crystal	symmetry	theory	result
Mg3Au2Al7	R-3m	r2SCAN	Drude plasma energy ħΩ_p 6.05 eV; rms electron group velocity at E$_F$ 9.46 ×10⁵ m/s; ρλ 13.5 ×10⁻¹⁶ Ω m²; ħω_p,min 3.44 eV; maximum plasma energy ħω_p 6.99 eV; ρλ along the most favorable axis 10.4 ×10⁻¹⁶ Ω m²
HfCoNiZn	F-43m, cubic	r2SCAN	Drude plasma energy ħΩ_p 3.83 eV; rms electron group velocity at E$_F$ 4.53 ×10⁵ m/s; ρλ 15.9 ×10⁻¹⁶ Ω m²